Simulation summary

r2SCAN+rVV10 gives a surface O atom (bonded to Si, and to Al of the adsorbate; 0.3 Å below the adsorbate-free surface's top heavy atom) beside the adsorbed product of the step O-AlMe(OiPr)* + H → O-AlMe(OCMe2)* + H2 (earlier: AlMe2(OiPr) monomer binds at O-H and loses Me as CH4) on (101) face of alpha-cristobalite SiO2 carrying 4.9 hydroxyls per square nanometre as single silanols (adsorbate coverage of 0.61 per nm²) (remark: the product may have lower forms) a r(O-Si) of 1.59 angstrom and an O–Al bond length to the adsorbate of 1.73 angstrom.